We ran r²SCAN on Ca5Ti2N6 [C2/c] and found that its bulk modulus is 83 GPa. We ran r²SCAN+rVV10 on CuIn2PSe2 [I-4m2] and found that its bulk modulus is 67 GPa. When PbGe2O6 [P42/mnm] is calculated with r²SCAN, the bulk modulus is 205 GPa. When YMoN2 [P2/c] is calculated with r²SCAN, the bulk modulus is 211 GPa. We ran r²SCAN+rVV10 on lead formate (Pb(HCO2)2) [P212121] and found that its bulk modulus is 41 GPa. When lanthanum orthoantimonate (LaSbO4) [P21/c] is calculated with r²SCAN+rVV10, the bulk modulus is 114 GPa. When full-Heusler Fe2VGa is calculated with LDA, the bulk modulus is 268 GPa. We ran r²SCAN on Sc2OsCd [Fm-3m] and found that its bulk modulus is 124 GPa.